Simulation summary

Compound  Symmetry  System  Functional  Remark  Result
cubic ScAgCdAl  F-43m, no. 216  (110)-oriented surface, 7.0 Å thick film  SevenNet-0 (machine-learned potential)  -  surface energy σ 0.94 J m⁻²
trigonal ZnGeN2  P3m1, no. 156  carbon replacing nitrogen (next to 1 Ge and 3 Zn), 1/18 substitution  PBE  -  substitution energy E_sub 2.63 eV
Cd6S3TeSe2  P31m  (10-10) surface, 6.5 Å film  r2SCAN  -  computed band gap 2.17 eV
trigonal WMo2  P-3m1, no. 164  zirconium replacing tungsten, 1/9 substitution  PBEsol  -  electronic DOS in a window of about ±0.4 eV centered on the Fermi energy 0.540 states/eV per atom
orthorhombic Al2SnO5  Cmcm, no. 63  -  LDA  -  atomic volume 10.9 Å³/atom
hexagonal In2Bi  P63/mmc, no. 194  neutral indium vacancy (11-fold site), in the indium-rich limit, using a cell of 36 atoms  r2SCAN+D4  doubtful: it includes the strain energy of another functional's geometry  energy of formation 0.12 eV
trigonal InGa2PSb2  P3m1, no. 156  (11-20)-oriented surface, 8.7 Å thick film  PBE  -  ionization energy 4.78 eV
orthorhombic Ta2O5  Cmmm, no. 65  neutral tantalum vacancy, in the tantalum-rich limit, using a cell of 28 atoms  PBE  -  energy of formation 13.17 eV
NiAs2  -  (111)-oriented slab, ~10 Å thick  PBEsol  doubtful  electronic DOS in a window of about ±0.2 eV centered on the Fermi energy 0.455 states/eV per atom
orthorhombic AlGa2As3  Cmc21, no. 36  -  r2SCAN  -  hole effective mass (harmonic mean over directions) 0.213 mₑ
hexagonal diamond Si  -  (11-20)-oriented surface, 11.4 Å layer with hydrogen surface passivation  HSE06  -  electron affinity (EA) 3.27 eV
Sc5InO9  Cm  -  PBEsol  -  calculated density 4.794 g/cc; mean distance to the closest neighbouring atom 2.068 Å; length of lattice vector a 13.36 Å; b lattice parameter 3.187 Å; c 8.015 Å; angle β between the conventional lattice vectors a and c 100.9 °
ordered GaP0.5Sb0.5  -  (11-20)-oriented slab, around 8 Å thick, {110} surface in the parent cubic setting, substitutional Bi on the outermost Sb sites  HSE06  -  electron affinity (EA) 3.51 eV
orthorhombic LaLuAl2O6  Imm2, no. 44  -  PBEsol  -  atomic volume 10.4 Å³/atom
cubic Al2Ru  Fm-3m, no. 225  (111)-oriented surface, 13.3 Å thick film  PET-MAD-S 1.6 (machine-learned potential)  -  surface energy σ 1.15 J m⁻²
GeSi2  Pm  neutral Ge vacancy (site 4 of 4), 24-atom cell, Si-rich  PET-MAD-S 1.6 (machine-learned potential)  -  energy of formation 3.65 eV
orthorhombic PdTa2Se5  Cmcm, no. 63  -  PBE+D3(BJ)  -  electronic DOS in a window of about ±0.4 eV centered on the Fermi energy 0.252 states/eV per atom
3R-MoSe2  R3m, no. 160  two-dimensional (2D) nanosheet, layer count 1  r2SCAN+D3(BJ)  -  ionization energy 5.55 eV
tetragonal CoNi2S4  I41/amd, no. 141  iron replacing cobalt, 1/4 substitution  PBE  doubtful  substitution energy E_sub -0.03 eV
tetragonal CoPt3Ni2  P4/mmm, no. 123  -  PET-OMat-S (machine-learned potential)  -  lowest optical phonon frequency at Γ (imaginary shown as negative) 64.77 1/cm
AlGa3PAs2Sb  Cm  -  GFN1-xTB (tight binding)  -  atomic volume 24.1 Å³/atom
L12-ordered Pt3Ni  -  (111)-oriented surface, 4.5 Å thick film  SevenNet-0 (machine-learned potential)  not the ground state  surface energy σ 1.52 J m⁻²
cubic MnGa4  Im-3m, no. 229  neutral gallium self-interstitial, in the manganese-rich limit, using a cell of 30 atoms  LDA  doubtful: it includes the strain energy of another functional's geometry  energy of formation 1.03 eV
orthorhombic Ti2HfCN2  Immm, no. 71  (010)-oriented surface, 6.6 Å thick film  PBEsol  -  WF 3.00 eV